Formula & System & Functional & Remark & Thermodynamically stable charge state with E_F at the valence band maximum of amorphous InGa₃Zn₂O₈ [e] & Most stable charge state when E_F lies at the CBM of a-InGa₃Zn₂O₈ [e] \\
\hline
oxygen interstitial close to the amorphous Al₂O₃/amorphous InGa₃Zn₂O₈ interface & 6.4 Å into the amorphous InGa3Zn2O8 from interface 2, bonded to 1 O at charge +2, bonded to 1 Ga + 2 In + 1 Zn at charge -2 & r2SCAN & one site in one model; shallow levels aren't counted; the defect moves or rebonds away from this site & 2 & -2 \\
W substituting for Ga near the a-HfO₂/a-InGa₃Zn₂O₈ interface & d_int = 4.0 Å (in a-InGa₃Zn₂O₈, from interface #1) & HISS & one site in one model; shallow levels aren't counted; includes a wider rearrangement of the stack & 3 & 2 \\